Computed values

According to HSE06, an O_{i}× center in ordered BaIn0.5Ga3.5 [P-4m2] (30-atom host supercell, chemical potentials taken from the elemental phases) (remark: doubtful: it includes the strain energy of another functional's geometry) has a formation energy of -2.60 eV.
At the HSE06 level, Zr substituting for Ti in karrooite (MgTi2O5) [Cmcm] (1 in 12) shows a computed widest gap near the Fermi level of 4.609 eV and a computed gap between filled and empty levels of 4.609 eV. In the lab, undoped MgTi2O5 (pseudobrookite, Cmcm) shows a band gap of 3.4 eV.
According to PBEsol, a Cu_{In} center in wolframite-type indium vanadate [P2/c] (substituted fraction x = 1/4) has a substitution energy of 3.89 eV.
According to LDA, Mn4GaGe [Cmcm] has a density of states within about 0.4 eV of the Fermi level of 0.990 states/eV per atom, a spin polarisation near the Fermi level of -37.92 % and a largest spin moment on one atom of 3.684 μB.
According to r2SCAN+rVV10, Sb8Te3 [C2/m] has a volume of 31.7 Å³ per atom.
According to PBEsol, the (11-20) face of CdHg2ZnS4 [P3m1] (t_film = 8.1 Å) has a surface energy of 0.27 J/m².
According to r2SCAN, the (100) surface of Ag2CdSiTe4 [I-42m] (12.5 Å film) has an ionization energy of 5.64 eV.
At the MS-PBEl level, AlGaSeSTe [Cc] (remark: doubtful: it includes the strain energy of another functional's geometry) shows an energy of mixing from Ga2SeSTe and Al2SeSTe in the Cc structure of 8.683 meV/atom.
According to MACE-MPA-0 (machine-learned potential), PdNiZnIn [F-43m] has a bulk modulus of 126 GPa.
At the LDA level, a V_{Ge}× center (site 3 of 7) in Ge11Si [R3] (in the silicon-rich limit, using a cell of 48 atoms) (remark: doubtful: it includes the strain energy of another functional's geometry) shows a formation energy of 2.55 eV.
At the HSE06 level, a Ti_{Hf}× center in ordered Hf0.5Ti0.5N [P6_3/mmc] (supercell of 32 atoms) shows a density of states within about 0.4 eV of the Fermi level of 0.096 states/eV per atom.
According to r2SCAN, a Co_{Rh} center in L10 VRh (substituted fraction x = 1/16) has a lattice constant a of 2.709 Å, a lattice constant c of 3.620 Å, a mean distance from the doped site to its 12 nearest neighbours of 2.602 Å and a change in volume per atom of -0.847 %.
According to MGGAC, the (010) face of ordered GaP0.2Sb0.8 [Imm2] (t_film = 10.6 Å) has an ionization energy of 5.16 eV.
According to LDA, the (100) face of HfTi2N2 [Immm] (t_film = 9.3 Å) has a density of states within about 0.2 eV of the Fermi level of 0.643 states/eV per atom.
According to HSE06, a V_{Al}× center (site 1 of 7) in Al7P5As2 [Cm] (supercell of 42 atoms) has a computed widest gap near the Fermi level of 0.992 eV, a computed gap between filled and empty levels of 0.622 eV, a net spin moment of the cell of 3 μB and a largest spin moment on one atom of 0.384 μB.
At the r2SCAN level, the (110) face of RuPt2Ni2Al5 [P4mm] (t_film = 8.5 Å) shows a work function of 4.84 eV.
According to PBEsol, the (110) face of NiAu3 [P4/mmm] (t_film = 10.2 Å) has a mean distance to the nearest neighbour of 2.649 Å, a distance between the film's outermost nuclei of 8.164 Å and a shortest distance between two atoms of 2.538 Å.
At the MACE-MPA-0 (machine-learned potential) level, Ga8AsP3Sb4 [C2/m] shows a shear modulus (Hill average) of 24.65 GPa, a Young's modulus (Hill average) of 64.17 GPa, a highest zone-centre vibration of the computed cell of 216.1 cm⁻¹, an energy of mixing from Ga2PSb and Ga2AsSb in the C2/m structure of 2.830 meV/atom, a Poisson's ratio (Hill average) of 0.302 and a longitudinal speed of sound in a polycrystal of 3.769 km/s.
According to PET-OMAD-S (machine-learned potential), CuZn3Ga [Cmcm] has a formation energy of -0.04 eV per atom.
At the MACE-MPA-0 (machine-learned potential) level, the (010) face of Pd2NiTe2 [Ibam] (t_film = 22.5 Å) shows a surface energy of 0.18 J/m².
According to PBEsol, Ir6Cu6Al11Ga [P1] (pair in the middle configuration) (remark: doubtful: the cells may differ in a second way, such as a distortion that only some of them made, so their differences needn't come from the stated change) has an interaction energy of the pair (negative for attraction) of -0.175 eV.
According to LDA, a (110) slab of AuZn2Ga (t ≈ 7 Å, outermost Au atoms replaced with Hf) has a work function of 4.04 eV.
According to LDA, a V_{Cu}× center (5-fold site) in MgLa2Cu3Zn4 [P-4m2] (supercell of 30 atoms) (remark: doubtful: the cells may differ in a second way, such as a distortion that only some of them made, so their differences needn't come from the stated change) has a density of states within about 0.4 eV of the Fermi level of 0.676 states/eV per atom.
At the SevenNet-0 (machine-learned potential) level, a Ge_{Al} center (3-fold site) in Ga2Al2N3P [R3m] (substituted fraction x = 1/8) (remark: doubtful: it relaxed to a cell whose proportions differ from the given one's by over 8%) shows a substitution energy of 2.51 eV.